Simulation summary

compound & space group & functional & bulk modulus B$_{0}$ [GPa] \\
\hline
ordered LaAlSe$_{1.5}$S$_{0.5}$ & Cm & PET-OMat-S+D3(BJ) (machine-learned potential) & 64 \\
B$_{4}$AlSb$_{3}$As$_{2}$ & Imm2 & SevenNet-0 (machine-learned potential) & 96 \\
Sc4SnO2Se & P-6m2 & DFT (PBEsol) & 119 \\
MgHfO3 & R-3 & DFT (PBEsol) & 155 \\
Sc3SnO & Pm-3m & DFT (r2SCAN) & 108 \\
Ba$_{2}$TiPbO$_{6}$ & Fm$\bar{3}$m & MACE-MPA-0 (machine-learned potential) & 131 \\
ordered CdGe$_{0.5}$Si$_{0.5}$P$_{2}$ & I$\bar{4}$ & DFT (PBEsol) & 78 \\
KAgB$_{2}$O$_{4}$ & Cm & DFT (PBEsol) & 40 \\